Computed values

Formula & Space group & Case & Theory & Remark & Result & measured \\
\hline
Al$_7$Cu$_6$Pt & P2/m & - & PBEsol & without LO-TO splitting & highest zone-center phonon 368 cm⁻¹ & - \\
Ga$_2$Ti$_2$Fe & P4/mbm & - & MS-PBEl & - & density of states within about 0.2 eV of the Fermi level 0.571 states/eV per atom; spin polarisation near the Fermi level 6.30 %; largest spin moment on one atom 2.222 μB & - \\
MnCo2In3 & P4/mmm & - & MS1 & - & magnetic moment 0.88 μB per atom & - \\
BiCu & Pmma & -2% biaxial strain in the (001) plane & r²SCAN+D3(BJ) & - & longest distance from Cu to its first shell of neighbours 3.178 Å; strain normal to the (001) plane 1.441 % & - \\
InAuGeSe$_2$S$_2$ & C2 & -0.8% uniaxial strain along [100] & HSE06 & doubtful & hole mass (harmonic mean over directions) 0.411 m_e & - \\
MgAl2SnO6 & P-3m1 & - & HSE06+D3 & - & theoretical smallest direct gap 1.652 eV; median energy of the optical transitions 12.74 eV & - \\
Ag$_3$K$_2$FrSb$_2$ & R$\bar{3}$m & - & PBEsol & without LO-TO splitting & highest zone-center phonon 205 cm⁻¹ & - \\
Al$_2$CuAgIr$_2$ & P4mm & - & PBEsol & - & density 12.13 g/cm³; mean distance to the nearest neighbour 2.589 Å; lattice constant a 2.968 Å; lattice constant c 18.95 Å; mean distance from the Ag site to its 14 nearest neighbours 2.875 Å & - \\
NiLu$_2$O$_4$ & Fmmm & - & GAM & - & volume 12.2 Å³ per atom & - \\
VWMoPd & P4mm & P4mm order with 29% unlike pairs & r²SCAN+SOC & - & density of states within about 0.4 eV of the Fermi level 0.656 states/eV per atom & - \\
Sr2Sn2SeS3 & I4/mmm & - & r2SCAN & - & volume 26.9 Å³ per atom & - \\
PbFeCaSrO$_6$ & F$\bar{4}$3m & - & BEEF-vdW & - & magnetic moment 0.36 μB per atom & - \\
Al$_4$Ni$_2$PtCo & P4mm & - & HSE06 & - & magnetic moment 0.18 μB per atom & - \\
thoreaulite (SnTa$_2$O$_6$) & - & -3% biaxial strain in the (010) plane & PBEsol & doubtful & electron effective mass 1.40 electron masses & - \\
AlAuNb$_2$ & I4/mmm & - & r2SCAN & - & elastic constant C13 128.7 GPa; elastic constant C33 275.8 GPa; elastic constant C44 112.6 GPa; Poisson's ratio (Hill average) 0.382 & - \\
LaNa2BiS4 & P2/m & - & r2SCAN & - & density 4.401 g/cm³; mean distance to the nearest neighbour 2.875 Å; lattice constant a 7.080 Å; lattice constant b 4.134 Å; lattice constant c 7.148 Å; β of the conventional cell 109.7 ° & - \\
Ca2Sc3S6 & C2/m & - & HSE06 & - & theoretical band gap 0.00 eV & - \\
NaLaZr2O6 & R3 & - & r2SCAN & - & volume 13.6 Å³ per atom & - \\
CoB & Pnma & +0.75% biaxial strain in the (100) plane & PBEsol & - & reflectance at 589 nm 61.54 %; refractive index at 589 nm 2.813; extinction coefficient at 589 nm 3.836; refractive index at 193 nm 2.106; extinction coefficient at 193 nm 1.985 & - \\
FeO & P6$_3$/mmc & spins parallel & PBEsol & - & lattice constant a 3.483 Å; lattice constant c 4.228 Å; density 5.373 g/cm³; mean distance to the nearest neighbour 2.011 Å & FeO (wüstite, Fm-3m): density = 5.7 g/cm³ \\
RbAgC2 & P42/mmc & - & PET-OMAD-S (machine-learned potential) & - & bulk modulus 26 GPa & - \\
GaZnHf & P6$_3$/mmc & - & PET-OMat-S (machine-learned potential) & - & lowest optical phonon at the zone centre (negative if imaginary) 51.11 cm⁻¹ & - \\
orthorhombic W$_3$Ru$_3$AgAl & Pmm2 & - & PET-MAD-S 1.6 (machine-learned potential) & - & formation energy 0.30 eV per atom & - \\
Cu$_2$TeI$_6$ & R$\bar{3}$ & - & mBJ & doubtful & hole mass (harmonic mean over directions) 1.149 m_e & - \\
LiS & P6$_3$/mmc & - & HSE06 & - & lattice constant a 3.962 Å; lattice constant c 9.568 Å; density 1.991 g/cm³; mean distance to the nearest neighbour 2.353 Å; shortest distance from Li to its first shell of neighbours 2.522 Å; longest distance from Li to its first shell of neighbours 2.647 Å & - \\
SrCa3Ir2Ag2N2 & Fmmm & - & r2SCAN & - & formation energy -0.62 eV per atom & - \\
Rh$_4$SrP$_3$ & P4/mmm & - & MACE-MPA-0 (machine-learned potential) & - & formation energy -0.88 eV per atom & - \\
RuCs$_2$F$_6$ & P$\bar{3}$m1 & - & LDA & doubtful: it includes the strain energy of another functional's geometry & formation energy -2.52 eV per atom & - \\
Ti$_3$Y$_5$N$_8$ & R$\bar{3}$m & -1.6% uniaxial strain along [1-100] & PBEsol & - & density of states within about 0.4 eV of the Fermi level 0.262 states/eV per atom; energy relative to the unstrained cell 3.401 meV/atom; uniaxial stress, positive in tension -5.644 GPa & - \\
Bi$_3$Mg$_4$K & R$\bar{3}$m & - & r2SCAN & - & hole mass (harmonic mean over directions) 0.156 m_e & - \\
D022 Al$_3$Nb & I4/mmm & - & HSE06 & - & density of states within about 0.2 eV of the Fermi level 0.091 states/eV per atom & - \\
ordered CdSe$_{0.25}$Te$_{0.25}$S$_{0.5}$ & Amm2 & +1.6% biaxial strain in the (100) plane & Stillinger-Weber (force field) & - & volume 28.2 Å³ per atom & - \\